DFT results

Within r2SCAN shifted to the HSE06 gap, triclinic Pr₅Si₂O₈(SeO₃)₃F in P1̄, No. 2 (remark: 4f levels left out) is found to have an absorption threshold for vertical transitions at α = 1 μm⁻¹ of 5.67 eV, a calculated offset of the absorption onset above the band gap of 0.09 eV, an absorption threshold for vertical transitions at α = 10 μm⁻¹ of 6.24 eV, a direct optical absorption coefficient α at λ = 589 nm of 0.00 per μm and an ideal solar cell efficiency for a 0.5 μm thick absorber with direct absorption only of 0.0 %.
Within r2SCAN+rVV10 shifted to the HSE06 gap, orthorhombic Cs₃OCl in Pnma, No. 62 is found to have an absorption threshold for vertical transitions at α = 1 μm⁻¹ of 3.47 eV, a calculated offset of the absorption onset above the band gap of 0.40 eV, an absorption threshold for vertical transitions at α = 10 μm⁻¹ of 4.21 eV, a direct optical absorption coefficient α at λ = 589 nm of 0.00 per μm and an ideal solar cell efficiency for a 0.5 μm thick absorber with direct absorption only of 1.3 %.
Within r2SCAN+rVV10 shifted to the HSE06 gap, KAgZnCl4 in P21/m is found to have an absorption threshold for vertical transitions at α = 1 μm⁻¹ of 5.14 eV, a calculated offset of the absorption onset above the band gap of 0.44 eV, an absorption threshold for vertical transitions at α = 10 μm⁻¹ of 6.16 eV, a direct optical absorption coefficient α at λ = 589 nm of 0.00 per μm and an ideal solar cell efficiency for a 0.5 μm thick absorber with direct absorption only of 0.0 %.
Within r2SCAN+rVV10 shifted to the HSE06 gap, triclinic C₈H₂₀AlN₃ in P1̄, No. 2 is found to have an absorption threshold for vertical transitions at α = 1 μm⁻¹ of 5.92 eV, a calculated offset of the absorption onset above the band gap of 0.41 eV, an absorption threshold for vertical transitions at α = 10 μm⁻¹ of 6.58 eV, a direct optical absorption coefficient α at λ = 589 nm of 0.00 per μm and an ideal solar cell efficiency for a 0.5 μm thick absorber with direct absorption only of 0.0 %.
Within r2SCAN+rVV10 shifted to the HSE06 gap, C10H14CrN2NaO8 in C2/c is found to have an absorption threshold for vertical transitions at α = 1 μm⁻¹ of 6.37 eV, a calculated offset of the absorption onset above the band gap of 0.89 eV, an absorption threshold for vertical transitions at α = 10 μm⁻¹ of 6.53 eV, a direct optical absorption coefficient α at λ = 589 nm of 0.00 per μm and an ideal solar cell efficiency for a 0.5 μm thick absorber with direct absorption only of 0.0 %.
Within r2SCAN shifted to the HSE06 gap, Yb(HF)(BF4)2F in P21/m is found to have an absorption threshold for vertical transitions at α = 1 μm⁻¹ of 5.85 eV, a calculated offset of the absorption onset above the band gap of 0.01 eV, an absorption threshold for vertical transitions at α = 10 μm⁻¹ of 14.05 eV, a direct optical absorption coefficient α at λ = 589 nm of 0.00 per μm and an ideal solar cell efficiency for a 0.5 μm thick absorber with direct absorption only of 0.0 %.
Within r2SCAN shifted to the HSE06 gap, CuTa2O6 in C2/m is found to have an absorption threshold for vertical transitions at α = 1 μm⁻¹ of 3.93 eV, a calculated offset of the absorption onset above the band gap of 0.21 eV, an absorption threshold for vertical transitions at α = 10 μm⁻¹ of 4.35 eV, a direct optical absorption coefficient α at λ = 589 nm of 0.00 per μm and an ideal solar cell efficiency for a 0.5 μm thick absorber with direct absorption only of 0.2 %.
GdYO2Br2 in P4mm was studied in r2SCAN+rVV10 shifted to the HSE06 gap, where its absorption threshold for vertical transitions at α = 1 μm⁻¹ equals 5.74 eV, its calculated offset of the absorption onset above the band gap equals 0.14 eV, its absorption threshold for vertical transitions at α = 10 μm⁻¹ equals 6.07 eV, its direct optical absorption coefficient α at λ = 589 nm equals 0.00 per μm and its ideal solar cell efficiency for a 0.5 μm thick absorber with direct absorption only equals 0.0 %.
triclinic K₃H₂At₃ in P1̄, No. 2 was studied in r2SCAN shifted to the HSE06 gap + spin-orbit coupling, where its absorption threshold for vertical transitions at α = 1 μm⁻¹ equals 3.49 eV, its calculated offset of the absorption onset above the band gap equals 0.02 eV, its absorption threshold for vertical transitions at α = 10 μm⁻¹ equals 4.45 eV, its direct optical absorption coefficient α at λ = 589 nm equals 0.00 per μm and its ideal solar cell efficiency for a 0.5 μm thick absorber with direct absorption only equals 1.3 %.
Within r2SCAN shifted to the HSE06 gap, LaCO in C2/m is found to have an absorption threshold for vertical transitions at α = 1 μm⁻¹ of 4.85 eV, a calculated offset of the absorption onset above the band gap of 0.43 eV, an absorption threshold for vertical transitions at α = 10 μm⁻¹ of 5.21 eV, a direct optical absorption coefficient α at λ = 589 nm of 0.00 per μm and an ideal solar cell efficiency for a 0.5 μm thick absorber with direct absorption only of 0.0 %.
monoclinic Na₂Pb₂MgO₆ in C2/m, No. 12 was studied in r2SCAN shifted to the HSE06 gap, where its absorption threshold for vertical transitions at α = 1 μm⁻¹ equals 3.10 eV, its calculated offset of the absorption onset above the band gap equals 0.39 eV, its absorption threshold for vertical transitions at α = 10 μm⁻¹ equals 3.60 eV, its direct optical absorption coefficient α at λ = 589 nm equals 0.00 per μm and its ideal solar cell efficiency for a 0.5 μm thick absorber with direct absorption only equals 3.8 %.
monoclinic BaAt₂·2H₂O in C2/c, No. 15 was studied in r2SCAN shifted to the HSE06 gap + spin-orbit coupling, where its absorption threshold for vertical transitions at α = 1 μm⁻¹ equals 2.98 eV, its calculated offset of the absorption onset above the band gap equals 0.15 eV, its absorption threshold for vertical transitions at α = 10 μm⁻¹ equals 4.03 eV, its direct optical absorption coefficient α at λ = 589 nm equals 0.00 per μm and its ideal solar cell efficiency for a 0.5 μm thick absorber with direct absorption only equals 4.8 %.